[r²SCAN+rVV10] initially bare tetragonal SrTiO3(001), SrO-ended, after replacing 5.0 O per nm² by S, cell area 1.21 nm²: initial mean Bader charge of surface Sr later bonded to 3 added S = 1.61 e, mean Bader charge of surface Sr bonded to 3 added S, after modification = 1.55 e, initial mean bond distance to back-bonded O neighbours, intact bonds, for surface Sr that takes up 3 added S = 2.650 Å, average length of the unbroken Sr–O back bonds after surface modification, for surface Sr atoms with 3 added S attached = 2.720 Å